SrBi2O4 (space group C2/m), +2% uniaxial strain along [001], other dimensions held | RS-DDH+SOC | theoretical band gap: 4.14 eV
orthorhombic HfZrCN (space group No. 25) | r2SCAN | lattice constant a: 3.230 Å | lattice constant b: 5.461 Å | lattice constant c: 5.575 Å | density: 9.988 g/cm³ | mean distance to the nearest neighbour: 2.296 Å
MgB2GeO6 (space group R-3) | r2SCAN | volume: 8.7 Å³ per atom
tetragonal LiTaN2 (space group No. 122) | HSE06 (remark: without LO-TO splitting) | top optical phonon: 952 cm⁻¹
hcp ruthenium (space group No. 194), uniaxial strain ε = +1.5% along [0001] | HSE06 | density of states within about 0.2 eV of the Fermi level: 0.636 states/eV per atom | mean Fermi velocity: 8.166 10⁵ m/s | uniaxial stress, positive in tension: 9.659 GPa
hexagonal Ca3BBiO3 (space group No. 194) | PBEsol | mean electron mass: 0.20 electron masses
orthorhombic GaAlN2 (space group No. 59), shear strain of +4.5% between the [010] and [001] directions | r2SCAN | lowest optical phonon at the zone centre (negative if imaginary): 169.0 cm⁻¹ | mean lattice thermal conductivity at 300 K: 17.05 W/(m K) | mean lattice thermal conductivity at 300 K with a single isotope of each element: 17.16 W/(m K)
trigonal VInPF6 (space group No. 143) | PBEsol | lowest optical phonon at the zone centre (negative if imaginary): 69.82 cm⁻¹